Simulation summary

At the PBEsol (partly with r2SCAN force constants) + T-matrix and Boltzmann transport level, the point defect Ce_Ga in indium gallium zinc oxide [R3m, No. 160] (orientationally averaged, ordered configuration, +1 charge state, without scattering by free carriers) (remark: the same calculation in r2SCAN missed its lab check on dopants that give free carriers; the defect's scattering is probably a little low; the real, disordered material conducts heat much less well) shows a κ_ph (T = 300 K, n_def = 1 × 10¹⁷ cm⁻³) of 22.7 W/m·K, a phonon thermal conductivity at 300 K and a defect density of 1 × 10¹⁸ cm⁻³ of 22.6 W/m·K, a lattice thermal conductivity (LTC) with 1 × 10^19 defects/cm^3 at T = 300 K of 21.9 W/m·K, a 300 K lattice thermal conductivity at a defect density of 1E20 cm-3 of 18.2 W/m·K and a phonon thermal conductivity at 300 K and a defect density of 1 × 10²¹ cm⁻³ of 10.9 W/m·K.
At the PBEsol (partly with r2SCAN force constants) + T-matrix and Boltzmann transport level, the point defect Ca_C in diamond (carbon) (charge state q = 0) (remark: the same calculation in r2SCAN missed its lab check; rough, as it's largely extrapolated to long waves; rough, as its electronic state depends on the k-points; the force constants are rough; sensitive to a small gap between the defect's levels) shows a phonon thermal conductivity at 300 K and a defect density of 1 × 10²¹ cm⁻³ of 147 W/m·K.
According to PBEsol (partly with r2SCAN force constants) + T-matrix and Boltzmann transport, the point defect Li_C in 4H-silicon carbide (4H structure, lithium relaxes away from the quasi-cubic carbon site to resemble an interstitial next to a vacancy, net charge +1, 1 × 10^20 defects/cm^3, ignoring scattering by free carriers, mean over all directions) (remark: the same calculation in r2SCAN missed its lab check on dopants that give free carriers; the defect's scattering is probably a little low; from a small supercell, whose images affect the defect strongly; sensitive to a small gap between the defect's levels) has a 300 K lattice thermal conductivity with phonon MFPs boundary-limited to 20 nm of 21.0 W/m·K, a 300 K lattice thermal conductivity with phonon MFPs boundary-limited to 100 nm of 38.2 W/m·K and a 300 K lattice thermal conductivity with phonon MFPs boundary-limited to 1000 nm of 59.6 W/m·K.
At the r2SCAN + T-matrix and Boltzmann transport level, the point defect Nb_In in ZB indium arsenide (net charge +1, 1 unpaired e⁻, 1E20 defects/cc, free-carrier scattering omitted) (remark: this method missed its lab check on dopants that give free carriers; leaves out scattering by the defect's spin or reorientation; the host's gap nearly or wholly closes in this functional; sensitive to a small gap between the defect's levels) shows a lattice thermal conductivity at 300 K with defect scattering from the mass difference only of 23.4 W/m·K.
At the r2SCAN + T-matrix and Boltzmann transport level, Mn on In's site in bixbyite In2O3 [Ia-3] (C2-symmetric In site, charge +2, 2 unpaired electrons, no free-carrier scattering) (remark: this method missed its lab check on dopants that give free carriers; the defect's scattering is probably a little low; leaves out scattering by the defect's spin or reorientation; sensitive to a small gap between the defect's levels) shows a κ_ph (T = 300 K, n_def = 1 × 10¹⁷ cm⁻³) of 13.4 W/m·K, a phonon thermal conductivity at 300 K and a defect density of 1 × 10¹⁸ cm⁻³ of 13.4 W/m·K, a lattice thermal conductivity (LTC) with 1 × 10^19 defects/cm^3 at T = 300 K of 13.2 W/m·K, a 300 K lattice thermal conductivity at a defect density of 1E20 cm-3 of 11.7 W/m·K and a phonon thermal conductivity at 300 K and a defect density of 1 × 10²¹ cm⁻³ of 7.67 W/m·K.
At the PBEsol (partly with r2SCAN force constants) + T-matrix and Boltzmann transport level, the point defect As_N in beta-silicon nitride (6h N site, charge -2, As relaxed off-centre, no free-carrier scattering, 1×10²⁰ cm⁻³, direction-averaged) (remark: the same calculation in r2SCAN missed its lab check on dopants that give free carriers; the defect's scattering is probably a little low; may not be converged in the phonon mesh; this method makes the pure crystal's conductivity far too high) shows a lattice thermal conductivity at 300 K with defect scattering from force-constant changes only of 71.1 W/m·K.
According to r2SCAN + T-matrix and Boltzmann transport, the point defect Co_Sn in rutile tin dioxide (uncharged defect with 1 unpaired spin, mean over directions) (remark: this method missed its lab check; leaves out scattering by the defect's spin or reorientation) has a κ_ph (T = 300 K, n_def = 1 × 10¹⁷ cm⁻³) of 47.1 W/m·K, a phonon thermal conductivity at 300 K and a defect density of 1 × 10¹⁸ cm⁻³ of 47.0 W/m·K, a lattice thermal conductivity (LTC) with 1 × 10^19 defects/cm^3 at T = 300 K of 46.1 W/m·K, a 300 K lattice thermal conductivity at a defect density of 1E20 cm-3 of 39.4 W/m·K and a phonon thermal conductivity at 300 K and a defect density of 1 × 10²¹ cm⁻³ of 22.5 W/m·K.
At the HSE06 (partly with r2SCAN force constants) + T-matrix and Boltzmann transport level, the point defect C_O in wurtzite zinc oxide [P6₃mc, No. 186] (charge state +3, 1 unpaired electron, off-center C, resembling a vacancy-interstitial pair, phonon-carrier scattering neglected, defect concentration 1×10²⁰ cm⁻³, directionally averaged) (remark: the same calculation in r2SCAN missed its lab check on dopants that give free carriers; the defect's scattering is probably a little low; leaves out scattering by the defect's spin or reorientation; rough, as an atom is too loosely held to be harmonic) shows a lattice thermal conductivity at 300 K with defect scattering from force-constant changes only of 14.0 W/m·K.
According to PBEsol (partly with r2SCAN force constants) + T-matrix and Boltzmann transport, the point defect Oᵢ in hexagonal indium nitride (net charge +1, 1 unpaired e⁻, 1E20 defects/cc, free-carrier scattering omitted) (remark: the same calculation in r2SCAN missed its lab check on dopants that give free carriers; the defect's scattering is probably a little low; leaves out scattering by the defect's spin or reorientation; from a small supercell, whose images affect the defect strongly; the host's gap nearly or wholly closes in this functional; rough, as an atom is too loosely held to be harmonic) has a lattice thermal conductivity perpendicular to the c axis at 300 K of 48.2 W/m·K and a κ_L ∥ c at 300 K of 50.8 W/m·K.
According to HSE06 (partly with r2SCAN force constants) + T-matrix and Boltzmann transport, the point defect B_Se in zinc-blende ZnSe [F4̄3m, No. 216] (charge state -1, 2 unpaired electrons, free-carrier scattering neglected, defect concentration 1 × 10²⁰ cm⁻³) (remark: the same calculation in r2SCAN missed its lab check on dopants that give free carriers; the defect's scattering is probably a little low; leaves out scattering by the defect's spin or reorientation; from a small supercell, whose images affect the defect strongly) has a 300 K lattice thermal conductivity with phonon MFPs boundary-limited to 20 nm of 3.42 W/m·K, a 300 K lattice thermal conductivity with phonon MFPs boundary-limited to 100 nm of 6.36 W/m·K and a 300 K lattice thermal conductivity with phonon MFPs boundary-limited to 1000 nm of 10.4 W/m·K.
According to r2SCAN + T-matrix and Boltzmann transport, the point defect Zr_Al in α-alumina [R3̄c, No. 167] (charge state q = 0, spin S = 1/2, defect density 1×10²⁰ cm⁻³) (remark: this method missed its lab check; leaves out scattering by the defect's spin or reorientation) has a lattice thermal conductivity perpendicular to the c axis at 300 K of 27.2 W/m·K and a κ_L ∥ c at 300 K of 27.3 W/m·K.
At the HSE06 (partly with r2SCAN force constants) + T-matrix and Boltzmann transport level, the point defect Clᵢ in zinc-blende gallium arsenide (charge state +1, free-carrier scattering neglected, defect concentration 1 × 10²⁰ cm⁻³) (remark: the same calculation in r2SCAN missed its lab check on dopants that give free carriers; the defect's scattering is probably a little low; from a small supercell, whose images affect the defect strongly; rough, as an atom is too loosely held to be harmonic) shows a 300 K lattice thermal conductivity with phonon MFPs boundary-limited to 20 nm of 5.61 W/m·K, a 300 K lattice thermal conductivity with phonon MFPs boundary-limited to 100 nm of 10.6 W/m·K and a 300 K lattice thermal conductivity with phonon MFPs boundary-limited to 1000 nm of 17.1 W/m·K.